When Au substituting for Co in HfCoSi [Pnma] (1 in 8) is calculated with HSE06, the substitution energy is 0.44 eV. When Ti2Mo2CN [Imm2] is calculated with PET-MAD-S 1.6 (machine-learned potential) (remark: without LO-TO splitting), the highest-frequency Γ mode without LO–TO splitting is 671 cm⁻¹.